First-principles data

When Nb2CoNiSi2 (space group R-3m) is calculated with MACE-MPA-0 (machine-learned potential), the mean atomic volume is 15.2 A^3/atom.